Simulation summary

r²SCAN+rVV10//rev-vdW-DF2 predicts that Al(CH3)2Cl adsorbed on Al/Ni-terminated NiAl(110) precovered with 2.4 acac per nm² (1.64 nm² cell, acac: acetylacetonate) (remark: the same calculation in rev-vdW-DF2 missed its lab check on clean surfaces) has an adsorption energy ΔE_ads (exothermic negative) of -1.24 eV.

RPBE//rev-vdW-DF2 gives Ir(acac)3 adsorbed on Ir(211) precovered with 1.1 acac per nm² (1.82 nm² cell, acac: acetylacetonate) (remark: the same calculation in rev-vdW-DF2 missed its lab check on clean surfaces) an adsorption energy ΔE_ads (exothermic negative) of 1.03 eV and an E_ads − E_ads(clean surface), positive if weaker of 1.37 eV.

RPBE//rev-vdW-DF2 predicts that CH3Cl adsorbed on Rh(100) (remark: the same calculation in rev-vdW-DF2 missed its lab check) has an adsorption energy ΔE_ads (exothermic negative) of -0.01 eV and a formation energy relative to CH4(g), HCl(g) and H2(g) of 0.93 eV.

optB88-vdW//rev-vdW-DF2 predicts that CH3CH2I adsorbed on Ru(0001) precovered with 1.3 hfac per nm² (1.59 nm² cell, hfac: hexafluoroacetylacetonate) (remark: the same calculation in rev-vdW-DF2 missed its lab check on clean surfaces) has an adsorption energy ΔE_ads (exothermic negative) of -1.76 eV.

r²SCAN+rVV10 gives SF6/m-HfO2(001) (clean surface) (coverage 0.95 per nm², intact) (remark: not checked against measurements; the surface is metastable, as it has a lower form) an adsorbate binding energy E_b (more negative = stronger binding) of -0.45 eV.

rev-vdW-DF2 predicts that MoO2I2 on Mo(110) with 5.3 preadsorbed I atoms per nm² (1.12 nm² cell) (remark: this method missed its lab check on clean surfaces; the layer rearranges into a higher form than its reference, and a lower one may exist) has an adsorption energy ΔE_ads (exothermic negative) of -3.22 eV.